Simulation summary

F$_{2}$K$_{2}$Mn$_{2}$O$_{7}$P$_{2}$ in Pbcn | HSE06 hybrid DFT | magnitude of the largest Mn magnetic moment within atomic spheres 4.24 Bohr magnetons
BLaN in Cmcm | r2SCAN meta-GGA | heat of formation -1.22 eV/atom
AgBr$_{5}$KPu in C2/c | r²SCAN+rVV10 | closest Ag–Br contact distance 2.67 Å | closest Pu–Br contact distance 2.85 Å | closest K–Br contact distance 3.20 Å
HoTc2 in P63/mmc | r2SCAN meta-GGA | absorption cross section per unit volume of a small sphere in water from 400 to 700 nm 11 μm²/μm³ | absorption cross section per unit volume of a small sphere in water from 700 to 1350 nm 3.0 μm²/μm³
La2Cu3Ge in Fmmm | r2SCAN meta-GGA | closest Cu–Ge contact distance 2.46 Å | closest La–Cu contact distance 3.14 Å
ZrB12H12 in C2/c | r2SCAN meta-GGA | electron effective mass m$_{e}$* along the b direction 0.33 m_e | electron effective mass along [100] 2.0 m_e
Cu$_{2}$La in I4$_{1}$/amd | r2SCAN meta-GGA | Bader volume averaged over La sites 23.1 Å3 | Bader volume averaged over Cu sites 19.7 Å3
Ca2Pd2Ag in Immm | r2SCAN meta-GGA | shear modulus 24.1 GPa | Young modulus 64.9 GPa | Poisson's ratio σ 0.34 | crystal density 6.11 g/cc | bulk modulus (K) 68.2 GPa | universal anisotropic index 0.86
BiIrTe in P2$_{1}$/c | r²SCAN+rVV10 | theoretical electronic band gap 0.00 eV
Ba3La3MgSe8 in R-3m | r²SCAN+rVV10 | absorption cross section per unit volume of a small sphere in water from 400 to 700 nm 2.1 μm²/μm³ | absorption cross section per unit volume of a small sphere in water from 700 to 1350 nm 1.8 μm²/μm³
SbSe$_{2}$ in C2/m | r²SCAN+rVV10 | electron effective mass at 6° from the normal to the bc plane 0.17 m_e | electron effective mass m$_{e}$* along the b direction 0.37 m_e | electron m* at 6° relative to the c axis 0.75 m_e
Ga$_{7}$La$_{2}$Pt in P4mm | r2SCAN meta-GGA | lightness (L*) 82 | a* 1 | CIELAB yellow-blue coordinate b* 1 | CIELAB chroma C* 1
Rb$_{2}$Se$_{4}$SrZn$_{2}$ in C2/m | r²SCAN+rVV10 | energy above the ground-state hull 18 meV per atom | cohesive energy 3.37 eV/atom | crystal density 4.50 g/cc
AgHfPd in Cmcm | r2SCAN meta-GGA | density of states at the Fermi energy including spin-orbit interaction 0.31 per eV per atom
Sc$_{6}$Se$_{5}$Zn in C2/m | r2SCAN meta-GGA | ω$_{p}$ 3.34 eV | root-mean-square Fermi velocity 4.91 ×10⁵ m/s | figure of merit ρ$_{0λ}$ 22.0 ×10⁻¹⁶ Ω m² | minimum unscreened plasma frequency 3.18 eV | largest principal value of ω$_{p}$ 3.42 eV | electrical resistivity times electron mean free path (ρ·λ) for transport along the best axis 20.7 ×10⁻¹⁶ Ω m²
Ga$_{3}$Ge$_{2}$La$_{3}$Ni in P-62m | r2SCAN meta-GGA | magnitude of the Ni quadrupole coupling constant 6.19 MHz | highest nuclear quadrupole resonance frequency of nickel 3.09 MHz | V$_{zz}$(Ga) -6.46 ×10²¹ V/m² | electric field gradient asymmetry η at the gallium nucleus 0.37 | magnitude of the Ga quadrupole coupling constant 26.7 MHz | highest nuclear quadrupole resonance frequency of gallium 13.7 MHz
AcCeK$_{2}$O$_{4}$ in P2/m | r²SCAN+U | closest Ce–O contact distance 2.43 Å | closest Ac–O contact distance 2.52 Å | closest K–O contact distance 2.85 Å
La2Ni4Sn3Ge in P-4m2 | r2SCAN meta-GGA | absorption cross section per unit volume of a small sphere in water from 400 to 700 nm 20 μm²/μm³ | absorption cross section per unit volume of a small sphere in water from 700 to 1350 nm 8.1 μm²/μm³
Bi$_{2}$La$_{6}$PTe$_{3}$ in C2/m | r²SCAN+rVV10 | Te 5p-band center vs. E$_{F}$ (occupied states) -3.71 eV
CaFe$_{2}$O$_{14}$P$_{4}$ in P-1 | r²SCAN+U | elastic modulus c$_{11}$ 158 GPa | elastic modulus c$_{12}$ 51.5 GPa | elastic modulus c$_{13}$ 52.9 GPa | elastic modulus c$_{22}$ 187 GPa | elastic modulus c$_{23}$ 56.2 GPa | elastic modulus c$_{33}$ 121 GPa
Na2LiIrBr6 in R3 | r²SCAN+rVV10 | energy above the ground-state hull 48 meV per atom | cohesive energy 3.21 eV/atom | crystal density 4.51 g/cc | formation energy E$_{f}$ calculated with spin–orbit coupling (SOC) -1.171 eV/atom
MnSb$_{5}$Ti$_{10}$ in I422 | r2SCAN meta-GGA | 5p orbital population per Sb atom (occupied states) 3.8 | Sb 5p-band center vs. E$_{F}$ (occupied states) -3.89 eV
AuCrS2 in R3m | HSE06 hybrid DFT | theoretical electronic band gap 1.75 eV
Tl3Mn2NpSe6 in C2/m | r²SCAN+rVV10 | density of states at the Fermi energy including spin-orbit interaction 0.31 per eV per atom